Q: What does HSE give for Zn-site As in sphalerite ZnSe?
A: The distance between As and its nearest neighbor Zn in the -1 charge state is 2.48 Å and the off-centre displacement of the As atom at charge -1 is 0.88 Å.